Computed values

| Crystal | System | Method | Remark | Energy of the transition state relative to the gas-phase reactant [eV] |
|---|---|---|---|---|
| the reaction IrH(CO)4* → Ir(CO)4* + H* on Ir(111) | - | optB88-vdW//rev-vdW-DF2 | the same calculation in rev-vdW-DF2 missed its lab check; it probably has a faster way to split; only an estimate, as no saddle converged; a reactant or product has no intact minimum | -3.12 |
| the reaction N2H4* → 2 NH2* on Rh(111) precovered with 7.9 NH per nm² | 1.01 nm² cell | optB88-vdW//rev-vdW-DF2 | the same calculation in rev-vdW-DF2 missed its lab check on clean surfaces' barriers; the barrier may be too high, as the path starts above the reactants' lowest state; the layer rearranges into a higher form than its reference, and a lower one may exist; any barrier to entering the layer is left out | 0.27 |
| bond-breaking step MoOCl4* → MoCl4* + O* on chlorine-precovered molybdenum (110), 8.0 Cl nm⁻² | cell cross-section 1.12 nm^2 | RPBE//rev-vdW-DF2 | the layer rearranges into a higher form than its reference, and a lower one may exist; any barrier to entering the layer is left out | 0.88 |
| dissociation of adsorbed H2O into adsorbed OH and H on Ru(0001) at an EtCp precoverage of 1.9 nm⁻² | cell cross-section 1.59 nm^2 | r2SCAN+rVV10//rev-vdW-DF2 | the same calculation in rev-vdW-DF2 missed its lab check on clean surfaces' barriers; any barrier to entering the layer is left out | 0.03 |
| H loss from Si2H6* to form SiH3SiH2* and H* on the Si-terminated (111) facet of C54-type TiSi2 already bearing 8.8 Br adatoms per nm² | cell cross-section 1.36 nm^2 | rev-vdW-DF2 | this method missed its lab check on clean surfaces' barriers; the layer has a lower arrangement that the search missed; the surface itself rearranges; the search may have missed a lower arrangement of the layer; may include a further rebuilding of the surface; the layer is metastable | 1.09 |
| H–I bond scission in HI* to give H* and I* on Si-terminated tetragonal MoSi2(112) in the presence of 14.5 preadsorbed O per nm² | cell cross-section 1.24 nm^2 | RPBE//rev-vdW-DF2 | the layer has a lower arrangement that the search missed; the surface itself rearranges; may include a further rebuilding of the surface; any barrier to entering the layer is left out | 0.03 |